Calculated properties

We ran DFT-r2SCAN on TcSc2Na3O6 (#12) and found that its formation enthalpy is -2.6 eV atom⁻¹.

We ran DFT-r2SCAN on Al4Sr10Si6O (#71) and found that its formation enthalpy is -0.7 eV atom⁻¹.